r2SCAN+rVV10 run on Ba2TeSe3 (Immm) finished: reflectance at a wavelength of 450 nm = 28 %, reflectance at a wavelength of 550 nm = 34 %, reflectance at a wavelength of 633 nm = 40 %, reflectance at a wavelength of 650 nm = 41 %
r²SCAN run on orthorhombic ZrTa3 intermetallic (Cmmm, No. 65) finished: reflectance at a wavelength of 450 nm = 41 %, reflectance at a wavelength of 550 nm = 40 %, reflectance at a wavelength of 633 nm = 66 %, reflectance at a wavelength of 650 nm = 70 %
r²SCAN run on tetragonal Sn8Bi intermetallic (I4/mmm, No. 139) finished: reflectance at a wavelength of 450 nm = 85 %, reflectance at a wavelength of 550 nm = 83 %, reflectance at a wavelength of 633 nm = 86 %, reflectance at a wavelength of 650 nm = 86 %
r²SCAN run on tetragonal WSi2 (I4/mmm, No. 139) finished: reflectance at a wavelength of 450 nm = 52 %, reflectance at a wavelength of 550 nm = 46 %, reflectance at a wavelength of 633 nm = 44 %, reflectance at a wavelength of 650 nm = 44 %
r²SCAN run on tetragonal ZrVSi (zirconium vanadium silicide) (I4/mmm, No. 139) finished: reflectance at a wavelength of 450 nm = 52 %, reflectance at a wavelength of 550 nm = 54 %, reflectance at a wavelength of 633 nm = 55 %, reflectance at a wavelength of 650 nm = 55 %
r2SCAN+rVV10 run on hexagonal CaGa2Sb2 (calcium gallium antimonide) (P63/mmc, No. 194) finished: reflectance at a wavelength of 450 nm = 54 %, reflectance at a wavelength of 550 nm = 48 %, reflectance at a wavelength of 633 nm = 44 %, reflectance at a wavelength of 650 nm = 44 %
r²SCAN run on V5Mn4Ru (P4/mmm) finished: reflectance at a wavelength of 450 nm = 50 %, reflectance at a wavelength of 550 nm = 50 %, reflectance at a wavelength of 633 nm = 53 %, reflectance at a wavelength of 650 nm = 53 %
r²SCAN run on cubic antiperovskite InMn3N finished: reflectance at a wavelength of 450 nm = 43 %, reflectance at a wavelength of 550 nm = 42 %, reflectance at a wavelength of 633 nm = 45 %, reflectance at a wavelength of 650 nm = 46 %
r²SCAN run on Y2Ir2Al3 (C2/m) finished: reflectance at a wavelength of 450 nm = 43 %, reflectance at a wavelength of 550 nm = 47 %, reflectance at a wavelength of 633 nm = 52 %, reflectance at a wavelength of 650 nm = 53 %
r²SCAN run on tetragonal Mg2Rh5GaSi2 (magnesium rhodium gallium silicide) (P4/mbm, No. 127) finished: reflectance at a wavelength of 450 nm = 44 %, reflectance at a wavelength of 550 nm = 51 %, reflectance at a wavelength of 633 nm = 54 %, reflectance at a wavelength of 650 nm = 54 %
r²SCAN run on rhombohedral ordered BaPt3In0.5Ga0.5 (R-3m, No. 166) finished: reflectance at a wavelength of 450 nm = 52 %, reflectance at a wavelength of 550 nm = 50 %, reflectance at a wavelength of 633 nm = 54 %, reflectance at a wavelength of 650 nm = 55 %
r²SCAN run on LaYPt4Sn2 (P-6m2) finished: reflectance at a wavelength of 450 nm = 36 %, reflectance at a wavelength of 550 nm = 37 %, reflectance at a wavelength of 633 nm = 46 %, reflectance at a wavelength of 650 nm = 48 %